At the r²SCAN level, Sc<sub>3</sub>Cu<sub>2</sub>Ga<sub>4</sub> (C2/m) shows an average atomic basin volume of scandium from Bader analysis of 11.6 Å³, an average atomic basin volume of copper from Bader analysis of 18.1 Å³ and an average atomic basin volume of gallium from Bader analysis of 20.2 Å³.

At the HSE06 level, C<sub>30</sub>H<sub>22</sub>Cl<sub>4</sub>CuN<sub>8</sub>O<sub>4</sub> (P-1) shows a computed direct band gap of 2.66 eV.

At the r2SCAN+rVV10 level, Rb<sub>2</sub>BaSn<sub>2</sub>Te<sub>4</sub> (C2/m) shows a computed bandgap of 0.85 eV.

According to r2SCAN+U, WP3O9 (Cc) has a Weiss constant θ of -0.63 K.

According to r²SCAN, LaCuPO (P4/nmm) has a bulk modulus K of 92 GPa.

According to r²SCAN, BaAuSi (P-6m2) has a 5p orbital population per Ba atom (occupied states) of 6.0, a centre of gravity of the occupied Ba 5p states with respect to the Fermi energy of -13.41 eV, a 5d orbital population per Au atom (occupied states) of 9.6, a centre of gravity of the occupied Au 5d states with respect to the Fermi energy of -4.85 eV, a 3p orbital population per Si atom (occupied states) of 3.6 and a centre of gravity of the occupied Si 3p states with respect to the Fermi energy of -2.00 eV.

At the r2SCAN+rVV10 level, Sn<sub>2</sub>GeS<sub>4</sub> (P2<sub>1</sub>/c) shows an average volume per atom of 25.0 Å3/atom.

At the HSE06 level, Sr<sub>3</sub>Ta<sub>6</sub>Si<sub>4</sub>O<sub>26</sub> (P-62m) shows a computed direct band gap of 4.75 eV, a computed band gap including spin-orbit coupling of 4.72 eV and a computed minimum vertical band gap in the presence of SOC of 4.72 eV.

At the r²SCAN level, Mg<sub>2</sub>PdAu<sub>4</sub> (I4/mmm) shows a palladium 4d density of states at the Fermi energy per eV per palladium atom of 0.25 and a gold 5d density of states at the Fermi energy per eV per gold atom of 0.056.

According to r²SCAN, HfNiCuAl (P-3m1) has an electronic density of states at the Fermi level N(E<sub>F</sub>) of 0.44 per eV per atom.

According to r²SCAN, Y<sub>2</sub>Ga<sub>3</sub>Ge (Pmm2) has a plasma frequency ω<sub>p</sub> of 4.05 eV, an rms Fermi velocity ⟨v_F²⟩^(1/2) of 6.62 ×10⁵ m/s, a figure of merit ρ<sub>0λ</sub> of 20.8 ×10⁻¹⁶ Ω m², a min. plasma freq. of 3.56 eV, a largest principal value of ω<sub>p</sub> of 4.44 eV and an electrical resistivity times electron mean free path (ρ·λ) for transport along the best axis of 17.7 ×10⁻¹⁶ Ω m².

At the r2SCAN+U+rVV10 shifted to the HSE06 gap level, KMnBr<sub>4</sub> (P-1) shows a principal refractive index at 589 nm (axis inclined 23° to c) of 1.93, a n(589 nm) at 37° from the b axis of 1.92 and a refractive index n at 49° from [100] (λ = 589 nm) of 2.25.

According to r²SCAN, L21 CeAu2In has an electronic density of states at the Fermi level N(E<sub>F</sub>) of 0.58 per eV per atom.

At the r2SCAN+SOC level, Hf<sub>2</sub>Ni<sub>2</sub>InBi (I-42d) shows a spin splitting ΔE<sub>VB</sub> of 0.00 meV, a conduction-band spin splitting of 4 meV and a k-linear conduction-band spin-splitting coefficient of 0.20 eV Å.

At the r²SCAN level, ordered PdIn<sub>0.75</sub>Ga<sub>0.25</sub> (R3) shows a palladium 4d density of states at the Fermi energy per eV per palladium atom of 0.18, an indium 5s density of states at the Fermi energy per eV per indium atom of 0.088, an indium 5p density of states at the Fermi energy per eV per indium atom of 0.28, a gallium 4s density of states at the Fermi energy per eV per gallium atom of 0.089 and a gallium 4p density of states at the Fermi energy per eV per gallium atom of 0.31.

According to r²SCAN, Ag<sub>3</sub>MnSc<sub>3</sub>S<sub>8</sub> (R-3m) has a net magnetization of 0.00 μB per atom.

According to r²SCAN, BaPtUO6 (P-31c) has an average volume per atom of 16.5 Å3/atom.

At the r²SCAN level, Na<sub>3</sub>SbS<sub>3</sub> (P2<sub>1</sub>3) shows a dE_g/dP of -22.6 meV/GPa, a computed band-gap deformation potential dE_g/d ln V of 0.57 eV, a computed hydrostatic deformation potential of the lowest direct gap (dE/d ln V) of 0.91 eV and a bulk modulus of 25.1 GPa.

According to r2SCAN+rVV10, TiSbS<sub>4</sub> (P2/m) has a 450 nm reflectance of 25 %, a 550 nm reflectance of 27 %, a 633 nm reflectance of 30 % and a 650 nm reflectance of 31 %.

At the r²SCAN level, Y<sub>2</sub>Au<sub>3</sub>In (Fmmm) shows an unscreened Drude plasma energy of 4.40 eV, a smallest eigenvalue of the unscreened plasma frequency tensor of 3.99 eV, a lowest plasmon energy of 11.93 eV, a plasmonic FOM (−Re ε/Im ε) at 633 nm of 0.12, a fraction of incident sunlight absorbed by an opaque specimen of 40 % and a luminous transmittance of a 10 nm thick film of 36 %.

According to r²SCAN, In<sub>2</sub>Sn (C2/m) has a formation energy of 0.05 eV per atom.

According to r²SCAN, the 237Np Mössbauer spectrum of Sr2CoNpO6 (P21/c) has an isomeric shift of Np referred to NpAl<sub>2</sub> of -60 mm/s.

At the r2SCAN+U+rVV10 level, K<sub>2</sub>CoBr<sub>4</sub> (P2<sub>1</sub>/m) shows an average volume per atom of 32.0 Å3/atom.

At the r2SCAN+U level, Mn<sub>2</sub>(CO<sub>3</sub>)<sub>3</sub> (P1) shows a 3d orbital population per Mn atom (occupied states) of 4.9, an occupied Mn 3d band center relative to the valence band maximum of -3.87 eV, a 2p orbital population per C atom (occupied states) of 1.4, an occupied C 2p band center relative to the valence band maximum of -6.79 eV, a 2p orbital population per O atom (occupied states) of 4.8 and an occupied O 2p band center relative to the valence band maximum of -4.14 eV.